- lutetium niobate in P2/c, -0.75% biaxial strain in the (001) plane: PBEsol energy relative to the unstrained cell 1.399 meV/atom, mean in-plane stress, positive in tension -2.195 GPa
- Sn₂CdPb₃Te₆ in Amm2, -3% biaxial strain in the (100) plane, other dimensions held: MACE-MPA-0 (machine-learned potential) energy relative to the unstrained cell 20.86 meV/atom, mean in-plane stress, positive in tension -3.672 GPa
- ordered GaSe₀.₅S₀.₅ in P-6m2, -1.5% biaxial strain in the (0001) plane: LDA energy relative to the unstrained cell 4.148 meV/atom, mean in-plane stress, positive in tension -2.036 GPa
- BeZnO2 in P3m1, -1.5% uniaxial strain along [1-100], other dimensions held: PBE energy relative to the unstrained cell 1.479 meV/atom, uniaxial stress, positive in tension -3.328 GPa
- beta-tin nitride, -1% biaxial strain in the (0001) plane: PET-OMAD-S+D3(BJ) (machine-learned potential) energy relative to the unstrained cell 2.154 meV/atom, mean in-plane stress, positive in tension -2.116 GPa
- ordered Na₀.₅Li₀.₅VSe₂ in P2/m, +0.75% uniaxial strain along [001]: MACE-MPA-0 (machine-learned potential) energy relative to the unstrained cell 0.182 meV/atom, uniaxial stress, positive in tension 0.388 GPa
- CoNi6Cu in P4/mmm, +0.8% uniaxial strain along [001]: MACE-MPA-0 (machine-learned potential) energy relative to the unstrained cell 0.345 meV/atom, uniaxial stress, positive in tension 1.256 GPa
- Sn₃TiS₈ in R-3m, +2% uniaxial strain along [1-100], other dimensions held: PBEsol energy relative to the unstrained cell 1.827 meV/atom, uniaxial stress, positive in tension 1.422 GPa
- ordered Si₀.₅Ge₀.₅ in Cc, -2% biaxial strain in the (010) plane: Tersoff (force field) energy relative to the unstrained cell 10.54 meV/atom, mean in-plane stress, positive in tension -4.063 GPa
- ordered InP₀.₂₅As₀.₇₅ in P-43m, +1.6% uniaxial strain along [111]: GFN1-xTB (tight binding) energy relative to the unstrained cell 1.216 meV/atom, uniaxial stress, positive in tension 0.930 GPa
- ordered Mg₀.₂₅Zn₀.₇₅Se in P3m1, +4.5% biaxial strain in the (0001) plane: PET-OMAD-S (machine-learned potential) energy relative to the unstrained cell 29.83 meV/atom, mean in-plane stress, positive in tension 4.287 GPa
- ordered Sc₀.₅In₀.₅N in Pmn2₁, +2.4% uniaxial strain along [001]: r2SCAN energy relative to the unstrained cell 2.186 meV/atom, uniaxial stress, positive in tension 2.051 GPa
- ordered CuIn₀.₅Ga₀.₅O₂ in P-3m1, +2.4% uniaxial strain along [1-100], other dimensions held: PBEsol energy relative to the unstrained cell 3.582 meV/atom, uniaxial stress, positive in tension 4.179 GPa
- ZrGeO4 in I41/a, +2.4% biaxial strain in the (110) plane: PBEsol energy relative to the unstrained cell 12.07 meV/atom, mean in-plane stress, positive in tension 7.711 GPa
- Al3GaAs4 in P-43m, +4.5% biaxial strain in the (111) plane: LDA (VWN) (remark: doubtful: it includes the strain energy of another functional's geometry) energy relative to the unstrained cell 80.63 meV/atom
- Fe₂BaS₄ in P6₃22, -1% uniaxial strain along [11-20]: PET-OMat-S (machine-learned potential) energy relative to the unstrained cell 0.132 meV/atom, uniaxial stress, positive in tension -0.170 GPa
- NiCo₂FeB₄ in Pm, -2% biaxial strain in the (010) plane: PET-OMat-S (machine-learned potential) energy relative to the unstrained cell 7.745 meV/atom, mean in-plane stress, positive in tension -8.547 GPa
- InSbSe₂Te in R3m, -2% biaxial strain in the (0001) plane: PBE+D3(BJ) energy relative to the unstrained cell 5.880 meV/atom, mean in-plane stress, positive in tension -1.756 GPa
- SrBaRhO4 in I4mm, +1.2% biaxial strain in the (001) plane: PBEsol energy relative to the unstrained cell 3.563 meV/atom, mean in-plane stress, positive in tension 3.252 GPa
- Ni₂PClBr₂, sheet, +3% uniaxial strain in its plane, at right angles to a shortest lattice vector: MACE-MPA-0 (machine-learned potential) energy relative to the unstrained cell 1.964 meV/atom, uniaxial stress, positive in tension 0.745 N/m
- beta-bismuth monoiodide, +1% biaxial strain in the (100) plane, other dimensions held: rev-vdW-DF2 energy relative to the unstrained cell 0.973 meV/atom, mean in-plane stress, positive in tension 0.387 GPa
- ordered Ba₀.₅Sr₀.₅TiO₃ in Fm-3m, +1.5% biaxial strain in the (001) plane, other dimensions held: rigid-ion Morse (force field) energy relative to the unstrained cell 6.100 meV/atom, mean in-plane stress, positive in tension 5.018 GPa
- ordered Ga₀.₅Al₀.₅ in R-3m, -3% biaxial strain in the (0001) plane: PBEsol (remark: doubtful: the k-mesh, or the interpolation on it, may be too coarse) energy relative to the unstrained cell -0.415 meV/atom, mean in-plane stress, positive in tension -1.044 GPa
- SnPt2SSe5, sheet, +1% uniaxial strain in its plane, at right angles to a shortest lattice vector: MACE-MPA-0 (machine-learned potential) energy relative to the unstrained cell 0.775 meV/atom, uniaxial stress, positive in tension 0.619 N/m
- half-Heusler TiCoSb in F-43m, -2% biaxial strain in the (111) plane: PET-OMAD-S (machine-learned potential) energy relative to the unstrained cell 10.25 meV/atom, mean in-plane stress, positive in tension -5.068 GPa
- α-beryllium bromide, -3% uniaxial strain along [001]: PBE+D3(BJ) energy relative to the unstrained cell 3.655 meV/atom, uniaxial stress, positive in tension -1.398 GPa
- Hf3ZrO8 in P-4m2, +1.5% biaxial strain in the (100) plane, other dimensions held: PBEsol energy relative to the unstrained cell 5.697 meV/atom, mean in-plane stress, positive in tension 5.885 GPa
- Sn₃GeSi₂ in P3m1, -1% biaxial strain in the (10-10) plane: SevenNet-l3i5 (machine-learned potential) energy relative to the unstrained cell 1.588 meV/atom, mean in-plane stress, positive in tension -0.896 GPa
- ordered Hf₀.₂₅Zr₀.₂₅Ti₀.₅O₂ in Cm, +2.25% shear strain between [010] and [100]: r2SCAN energy relative to the unstrained cell 0.813 meV/atom, shear stress 0.856 GPa
- In5P2Sb3 in Imm2, +2% uniaxial strain along [010]: PBEsol energy relative to the unstrained cell 2.479 meV/atom, uniaxial stress, positive in tension 1.296 GPa
- SnGe₃Si₈ in P3m1, -2% uniaxial strain along [0001]: SevenNet-l3i5 (machine-learned potential) energy relative to the unstrained cell 3.215 meV/atom, uniaxial stress, positive in tension -2.310 GPa
- ordered Cd₀.₅Mg₀.₅S in R3m, +1.5% biaxial strain in the (0001) plane: PBE energy relative to the unstrained cell 3.243 meV/atom, mean in-plane stress, positive in tension 1.434 GPa